* fcc Cu symmetric tilt Σ5 (310)/[001] GB with Pt solute, substituted for the most compressed Cu atom, one solute atom per 0.81 nm² of grain boundary: r2SCAN meta-GGA (remark: this method missed its lab check) solute segregation energy, referenced to a substitutional site in bulk Cu (negative values favour segregation) 0.07 eV